Crystal  Symmetry  Theory  Remark  Heat of formation [eV atom⁻¹]
2H-copper(I) gallium oxide  -  DFT (r2SCAN)  -  -1.5
Hf2ZrSe2Te4  P3m1  r2SCAN+D3(BJ)  -  -1.2
AgSrAsO4  Cmcm  DFT (LDA)  doubtful: it includes the strain energy of another functional's geometry  -1.9
HfPtCu4  F-43m  PET-OMat-S (machine-learned potential)  -  -0.4